{"compound": "MoSi2", "space_group": "I4/mmm", "system": "Li migration by the interstitial mechanism", "method": "r2SCAN", "Bader charge of Li (in the lowest state) [e]": 0.72, "magnetic moment of Li (in the lowest state) [μB]": 0.0, "relaxation volume (in the lowest state) [Å³]": 10.9, "shortest Li-Si distance (in the lowest state) [Å]": 2.02, "shortest Li-Mo distance (in the lowest state) [Å]": 2.53}
{"compound": "an extra Li atom in amorphous SiO2", "system": "charge +1, mean over cells' lowest sites", "method": "r2SCAN", "remark": "a learned potential made the glass", "Bader charge of Li [e]": 0.92, "net spin moment [μB]": 0}
{"compound": "one lithium atom on an unsupported 1T-PtSe2 monolayer with two selenium vacancies, one on each side, at the closest possible distance", "system": "relaxed adsorption geometry", "method": "r2SCAN+rVV10", "Bader charge of Li [e]": 0.91, "Hirshfeld moment of Li [μB]": 0.02, "net spin moment [μB]": 1, "shortest Li-Pt distance [Å]": 2.66}
{"compound": "tetragonal tungsten disilicide", "space_group": "I4/mmm, tetragonal", "system": "interstitial Li (Li_i) diffusion", "method": "r2SCAN", "Bader charge of Li (at the transition state) [e]": 0.76, "magnetic moment of Li (at the transition state) [μB]": 0.0, "relaxation volume (at the transition state) [Å³]": 13.9, "shortest Li-Si distance (at the transition state) [Å]": 1.86, "shortest Li-W distance (at the transition state) [Å]": 2.16}